Relaxed structures from a DFT study of MoSi2 (P6222); C40 structure, in tension along [0001]

They can include metastable forms, forms that only their symmetry keeps from distorting, and reference structures, such as a clean host or a free molecule. Many lattices were held, and may come from another functional.

The crystal (MoSi2), relaxed in r2SCAN with its tensile strain held at 1% and its other strains free:
{"group": "P6_222", "cell": {"a": 4.573, "c": 6.642}, "sites": [["Mo", "3d", 0, 0.5, "1/6"], ["Si", "6j", 0.164, 0.3279, 0.5]]}

The crystal (MoSi2), relaxed in r2SCAN with its tensile strain held at 2.5% and its other strains free:
{"group": "P6_222", "cell": {"a": 4.557, "c": 6.741}, "sites": [["Mo", "3d", 0, 0.5, "1/6"], ["Si", "6j", 0.1642, 0.3284, 0.5]]}

The crystal (MoSi2), relaxed in r2SCAN with its tensile strain held at 5% and its other strains free:
{"group": "P6_222", "cell": {"a": 4.533, "c": 6.905}, "sites": [["Mo", "3d", 0, 0.5, "1/6"], ["Si", "6j", 0.1645, 0.3289, 0.5]]}

The crystal (MoSi2), relaxed in r2SCAN with its tensile strain held at 7.5% and its other strains free:
{"group": "P6_222", "cell": {"a": 4.512, "c": 7.07}, "sites": [["Mo", "3d", 0, 0.5, "1/6"], ["Si", "6j", 0.1645, 0.3291, 0.5]]}

The crystal (MoSi2), relaxed in r2SCAN with its tensile strain held at 10% and its other strains free:
{"group": "P6_222", "cell": {"a": 4.492, "c": 7.234}, "sites": [["Mo", "3d", 0, 0.5, "1/6"], ["Si", "6j", 0.1647, 0.3294, 0.5]]}

The crystal (MoSi2), relaxed in r2SCAN with its tensile strain held at 12.5% and its other strains free:
{"group": "P6_222", "cell": {"a": 4.475, "c": 7.399}, "sites": [["Mo", "3d", 0, 0.5, "1/6"], ["Si", "6j", 0.165, 0.33, 0.5]]}

The crystal (MoSi2), relaxed in r2SCAN with its tensile strain held at 15% and its other strains free:
{"group": "P6_222", "cell": {"a": 4.462, "c": 7.563}, "sites": [["Mo", "3d", 0, 0.5, "1/6"], ["Si", "6j", 0.1654, 0.3307, 0.5]]}

The crystal (MoSi2), relaxed in r2SCAN with its tensile strain held at 17.5% and its other strains free:
{"group": "P6_222", "cell": {"a": 4.453, "c": 7.727}, "sites": [["Mo", "3d", 0, 0.5, "1/6"], ["Si", "6j", 0.1655, 0.3311, 0.5]]}

The crystal (MoSi2), relaxed in r2SCAN with its tensile strain held at 20% and its other strains free:
{"group": "P6_222", "cell": {"a": 4.444, "c": 7.892}, "sites": [["Mo", "3d", 0, 0.5, "1/6"], ["Si", "6j", 0.1657, 0.3313, 0.5]]}

The crystal (MoSi2), relaxed in r2SCAN with its tensile strain held at 22.5% and its other strains free:
{"group": "P6_222", "cell": {"a": 4.437, "c": 8.056}, "sites": [["Mo", "3d", 0, 0.5, "1/6"], ["Si", "6j", 0.1658, 0.3316, 0.5]]}

The crystal (MoSi2), relaxed in r2SCAN with its tensile strain held at 25% and its other strains free:
{"group": "P6_222", "cell": {"a": 4.431, "c": 8.221}, "sites": [["Mo", "3d", 0, 0.5, "1/6"], ["Si", "6j", 0.166, 0.332, 0.5]]}

The crystal (MoSi2), relaxed in r2SCAN with its tensile strain held at 30% and its other strains free:
{"group": "P6_222", "cell": {"a": 4.42, "c": 8.55}, "sites": [["Mo", "3d", 0, 0.5, "1/6"], ["Si", "6j", 0.1662, 0.3325, 0.5]]}

The crystal (MoSi2), relaxed in r2SCAN with its tensile strain held at 32.5% and its other strains free:
{"group": "P6_222", "cell": {"a": 4.414, "c": 8.714}, "sites": [["Mo", "3d", 0, 0.5, "1/6"], ["Si", "6j", 0.1664, 0.3328, 0.5]]}

The crystal (MoSi2), relaxed in r2SCAN with its tensile strain held at 27.5% and its other strains free:
{"group": "P6_222", "cell": {"a": 4.425, "c": 8.385}, "sites": [["Mo", "3d", 0, 0.5, "1/6"], ["Si", "6j", 0.1662, 0.3324, 0.5]]}

The crystal (MoSi2), relaxed in PBEsol with its tensile strain held at 1% and its other strains free:
{"group": "P6_222", "cell": {"a": 4.565, "c": 6.636}, "sites": [["Mo", "3d", 0, 0.5, "1/6"], ["Si", "6j", 0.1643, 0.3286, 0.5]]}

The crystal (MoSi2), relaxed in PBEsol with its tensile strain held at 2.5% and its other strains free:
{"group": "P6_222", "cell": {"a": 4.549, "c": 6.734}, "sites": [["Mo", "3d", 0, 0.5, "1/6"], ["Si", "6j", 0.1645, 0.3289, 0.5]]}

The crystal (MoSi2), relaxed in PBEsol with its tensile strain held at 5% and its other strains free:
{"group": "P6_222", "cell": {"a": 4.524, "c": 6.898}, "sites": [["Mo", "3d", 0, 0.5, "1/6"], ["Si", "6j", 0.1646, 0.3293, 0.5]]}

The crystal (MoSi2), relaxed in PBEsol with its tensile strain held at 7.5% and its other strains free:
{"group": "P6_222", "cell": {"a": 4.503, "c": 7.063}, "sites": [["Mo", "3d", 0, 0.5, "1/6"], ["Si", "6j", 0.1648, 0.3295, 0.5]]}

The crystal (MoSi2), relaxed in PBEsol with its tensile strain held at 10% and its other strains free:
{"group": "P6_222", "cell": {"a": 4.485, "c": 7.227}, "sites": [["Mo", "3d", 0, 0.5, "1/6"], ["Si", "6j", 0.1649, 0.3298, 0.5]]}

The crystal (MoSi2), relaxed in PBEsol with its tensile strain held at 12.5% and its other strains free:
{"group": "P6_222", "cell": {"a": 4.468, "c": 7.391}, "sites": [["Mo", "3d", 0, 0.5, "1/6"], ["Si", "6j", 0.1652, 0.3304, 0.5]]}

The crystal (MoSi2), relaxed in PBEsol with its tensile strain held at 15% and its other strains free:
{"group": "P6_222", "cell": {"a": 4.455, "c": 7.555}, "sites": [["Mo", "3d", 0, 0.5, "1/6"], ["Si", "6j", 0.1655, 0.3309, 0.5]]}

The crystal (MoSi2), relaxed in PBEsol with its tensile strain held at 17.5% and its other strains free:
{"group": "P6_222", "cell": {"a": 4.446, "c": 7.72}, "sites": [["Mo", "3d", 0, 0.5, "1/6"], ["Si", "6j", 0.1656, 0.3312, 0.5]]}

The crystal (MoSi2), relaxed in PBEsol with its tensile strain held at 20% and its other strains free:
{"group": "P6_222", "cell": {"a": 4.437, "c": 7.884}, "sites": [["Mo", "3d", 0, 0.5, "1/6"], ["Si", "6j", 0.1657, 0.3315, 0.5]]}

The crystal (MoSi2), relaxed in PBEsol with its tensile strain held at 22.5% and its other strains free:
{"group": "P6_222", "cell": {"a": 4.431, "c": 8.048}, "sites": [["Mo", "3d", 0, 0.5, "1/6"], ["Si", "6j", 0.1659, 0.3317, 0.5]]}

The crystal (MoSi2), relaxed in PBEsol with its tensile strain held at 25% and its other strains free:
{"group": "P6_222", "cell": {"a": 4.425, "c": 8.212}, "sites": [["Mo", "3d", 0, 0.5, "1/6"], ["Si", "6j", 0.166, 0.332, 0.5]]}

The crystal (MoSi2), relaxed in PBEsol with its tensile strain held at 30% and its other strains free:
{"group": "P6_222", "cell": {"a": 4.413, "c": 8.541}, "sites": [["Mo", "3d", 0, 0.5, "1/6"], ["Si", "6j", 0.1663, 0.3326, 0.5]]}

The crystal (MoSi2), relaxed in PBEsol with its tensile strain held at 32.5% and its other strains free:
{"group": "P6_222", "cell": {"a": 4.407, "c": 8.705}, "sites": [["Mo", "3d", 0, 0.5, "1/6"], ["Si", "6j", 0.1664, 0.3329, 0.5]]}

The crystal (MoSi2), relaxed in PBEsol with its tensile strain held at 27.5% and its other strains free:
{"group": "P6_222", "cell": {"a": 4.419, "c": 8.377}, "sites": [["Mo", "3d", 0, 0.5, "1/6"], ["Si", "6j", 0.1662, 0.3324, 0.5]]}

The crystal (MoSi2), relaxed in RPBE with its tensile strain held at 1% and its other strains free:
{"group": "P6_222", "cell": {"a": 4.618, "c": 6.7}, "sites": [["Mo", "3d", 0, 0.5, "1/6"], ["Si", "6j", 0.1641, 0.3282, 0.5]]}

The crystal (MoSi2), relaxed in RPBE with its tensile strain held at 2.5% and its other strains free:
{"group": "P6_222", "cell": {"a": 4.602, "c": 6.799}, "sites": [["Mo", "3d", 0, 0.5, "1/6"], ["Si", "6j", 0.1643, 0.3285, 0.5]]}

The crystal (MoSi2), relaxed in RPBE with its tensile strain held at 5% and its other strains free:
{"group": "P6_222", "cell": {"a": 4.577, "c": 6.965}, "sites": [["Mo", "3d", 0, 0.5, "1/6"], ["Si", "6j", 0.1645, 0.3289, 0.5]]}

The crystal (MoSi2), relaxed in RPBE with its tensile strain held at 7.5% and its other strains free:
{"group": "P6_222", "cell": {"a": 4.556, "c": 7.131}, "sites": [["Mo", "3d", 0, 0.5, "1/6"], ["Si", "6j", 0.1644, 0.3289, 0.5]]}

The crystal (MoSi2), relaxed in RPBE with its tensile strain held at 10% and its other strains free:
{"group": "P6_222", "cell": {"a": 4.534, "c": 7.297}, "sites": [["Mo", "3d", 0, 0.5, "1/6"], ["Si", "6j", 0.1647, 0.3293, 0.5]]}

The crystal (MoSi2), relaxed in RPBE with its tensile strain held at 12.5% and its other strains free:
{"group": "P6_222", "cell": {"a": 4.518, "c": 7.463}, "sites": [["Mo", "3d", 0, 0.5, "1/6"], ["Si", "6j", 0.165, 0.33, 0.5]]}

The crystal (MoSi2), relaxed in RPBE with its tensile strain held at 15% and its other strains free:
{"group": "P6_222", "cell": {"a": 4.504, "c": 7.629}, "sites": [["Mo", "3d", 0, 0.5, "1/6"], ["Si", "6j", 0.1654, 0.3307, 0.5]]}

The crystal (MoSi2), relaxed in RPBE with its tensile strain held at 17.5% and its other strains free:
{"group": "P6_222", "cell": {"a": 4.496, "c": 7.795}, "sites": [["Mo", "3d", 0, 0.5, "1/6"], ["Si", "6j", 0.1655, 0.331, 0.5]]}

The crystal (MoSi2), relaxed in RPBE with its tensile strain held at 20% and its other strains free:
{"group": "P6_222", "cell": {"a": 4.485, "c": 7.96}, "sites": [["Mo", "3d", 0, 0.5, "1/6"], ["Si", "6j", 0.1656, 0.3313, 0.5]]}

The crystal (MoSi2), relaxed in RPBE with its tensile strain held at 22.5% and its other strains free:
{"group": "P6_222", "cell": {"a": 4.481, "c": 8.126}, "sites": [["Mo", "3d", 0, 0.5, "1/6"], ["Si", "6j", 0.1657, 0.3315, 0.5]]}

The crystal (MoSi2), relaxed in RPBE with its tensile strain held at 25% and its other strains free:
{"group": "P6_222", "cell": {"a": 4.472, "c": 8.292}, "sites": [["Mo", "3d", 0, 0.5, "1/6"], ["Si", "6j", 0.166, 0.332, 0.5]]}

The crystal (MoSi2), relaxed in RPBE with its tensile strain held at 30% and its other strains free:
{"group": "P6_222", "cell": {"a": 4.461, "c": 8.624}, "sites": [["Mo", "3d", 0, 0.5, "1/6"], ["Si", "6j", 0.1663, 0.3325, 0.5]]}

The crystal (MoSi2), relaxed in RPBE with its tensile strain held at 32.5% and its other strains free:
{"group": "P6_222", "cell": {"a": 4.457, "c": 8.79}, "sites": [["Mo", "3d", 0, 0.5, "1/6"], ["Si", "6j", 0.1664, 0.3328, 0.5]]}

The crystal (MoSi2), relaxed in RPBE with its tensile strain held at 27.5% and its other strains free:
{"group": "P6_222", "cell": {"a": 4.467, "c": 8.458}, "sites": [["Mo", "3d", 0, 0.5, "1/6"], ["Si", "6j", 0.1662, 0.3323, 0.5]]}
